r2SCAN+rVV10 with HSE06 band edges run on Cu3Au(111) coating on boron oxide (01−11) (trigonal boria structure) finished: electron barrier = 3.41 eV
r2SCAN+rVV10 with HSE06 band edges run on hexagonal strontium(10-11) contact to orthorhombic silicon diselenide (010) (remark: this method failed a lab check: a barrier's change between two metals on one substrate) finished: electron barrier = 0.558 eV, hole barrier = 2.10 eV
r2SCAN+rVV10 run on Fd-3m C(111) on P63mc ZnS(0001)A [4H polytype] finished: shortest distance across = 1.90 Å
r2SCAN+rVV10 with HSE06 band edges run on Fd-3m C(100) on P-1 Mg2V2O7(010) finished: valence offset (film less substrate) = 2.09 eV, conduction offset (film less substrate) = 3.17 eV
r2SCAN+rVV10 run on orthorhombic hafnium monosilicide (001)/tetragonal BaCu2O2(112) junction (remark: this method failed a lab check: work of separation) finished: work of separation = 2.51 J/m²
r2SCAN+rVV10 run on β′-TaRu(110)/trigonal Ti3O(0001) junction, fit 2 finished: work of separation = 4.82 J/m², shortest distance across = 2.48 Å, contact potential = -0.0551 eV
r2SCAN+rVV10 run on tetragonal tin(IV) fluoride (001)/cubic indium phosphide (110) junction, fit 2 finished: work of separation = 0.408 J/m², shortest distance across = 2.33 Å, interface dipole = 1.59 eV
HSE06 with r2SCAN's spin-orbit shift run on 2D heterostructure PtSSe/WSi2N4 finished: calculated lower sheet's gap = 2.73 eV, calculated upper sheet's gap = 2.11 eV